Computed values

ωB97M-V/C-PCM//B3LYP-D4 gives the cleavage of the Ge-O bond in GeF₃-OSi(OH)₃ (a model cluster for Ge silicate) by aqueous HCl (3 additional explicit water molecules, 1 M preassociated etchant, associative pathway) (remark: this method missed its lab check; the change with temperature is unreliable) a per-bond log10 TST rate (rate in s⁻¹) for 1 M preassociated etchant at T = 80 °C of 6.6.

r2SCAN-D4/SMD//B3LYP-D4 predicts that Si–O bond cleavage in Si(OH)F₂-OSi(OH)₃ (SiO₂ cluster model) by HO₂⁻ in aqueous solution with the anion's O–O bond left intact (microsolvated by 3 extra waters, 1 mol/L etchant, associative route) (remark: this method missed its lab check; the change with temperature is unreliable) has a log10 of the reaction rate per bond in 1/s from the Eyring equation at 80 °C with 1 M etchant of 3.0.

ωB97M-V/C-PCM//B3LYP-D4 predicts that aqueous OH⁻ etching of the Si–Si bond in Si(OH)₃-SiH₂BH₃⁻, a cluster model of B-doped Si (microsolvated by 3 extra waters, 1 mol/L etchant, associative route) (remark: this method missed its lab check; the change with temperature is unreliable; continuum solvation is poor at so high a charge) has a log10 of the reaction rate per bond in 1/s from the Eyring equation at 80 °C with 1 M etchant of 0.6.

ωB97M-V/C-PCM//B3LYP-D4 gives aqueous Si-O scission with HF₂⁻ as the etching species (SiF₃-OSiH₃ cluster for SiO₂) (microsolvated by 4 extra waters, 1 mol/L etchant, associative route) (remark: this method missed its lab check; the change with temperature is unreliable) a log10 of the reaction rate per bond in 1/s from the Eyring equation at 80 °C with 1 M etchant of 7.1.

ωB97M-V/C-PCM//B3LYP-D4 gives the aqueous cleavage of the Ti-N bond of Ti(OOH)(OH)2-NHTi(OH)3 (a cluster model of titanium nitride in peroxide) by H3PO4 (3 extra explicit H2O, [etchant] = 1 M, incoming ligand coordinates to the metal first) (remark: this method missed its lab check; the change with temperature is unreliable; the metal has fewer neighbors than in many solids, so may react far more easily than its film; the metal may hold too few waters; ωB97M-V's barriers on metals are below measured ones; forms with a further bridge, which can be much lower, were left out) a log10 of the reaction rate per bond in 1/s from the Eyring equation at 80 °C with 1 M etchant of 7.1 and a log10 of the reaction rate per bond in 1/s from the Eyring equation at 160 °C with 1 M etchant of 8.3.

LC-ωPBE-D3(BJ)/SMD//B3LYP-D4 predicts that the aqueous cleavage of the Si-O bond of Si(OH)3-OPO(OH)2 (a cluster model of phosphosilicate glass) by OH⁻ with N(CH3)4⁺ (3 additional explicit water molecules, 1 M preassociated etchant, associative pathway) (remark: this method missed its lab check; the change with temperature is unreliable) has a per-bond log10 TST rate (rate in s⁻¹) for 1 M preassociated etchant at T = 80 °C of 5.1.

ωB97M-V/C-PCM//B3LYP-D4 gives the wet-etch step in which aqueous F⁻ breaks the Mo-O bond of the MoO₃ cluster model MoO₂(OH)-OMoO₂OH (3 extra explicit H2O, [etchant] = 1 M, incoming ligand coordinates to the metal first) (remark: this method missed its lab check; the metal has fewer neighbors than in many solids, so may react far more easily than its film; the metal may hold too few waters; ωB97M-V's barriers on metals are below measured ones; forms with a further bridge, which can be much lower, were left out) a log10 of the reaction rate per bond in 1/s from the Eyring equation at 25 °C with 1 M etchant of 5.8.

ωB97M-V/C-PCM//B3LYP-D4 predicts that aqueous Si–C bond cleavage in the low-k SiCOH model cluster Si(OH)₂F–CH₃ by H2O with the assistance of ethylenediamine (microsolvated by 3 extra waters, 1 mol/L etchant, associative route) (remark: this method missed its lab check; the change with temperature is unreliable) has a log10 of the reaction rate per bond in 1/s from the Eyring equation at 80 °C with 1 M etchant of -8.0.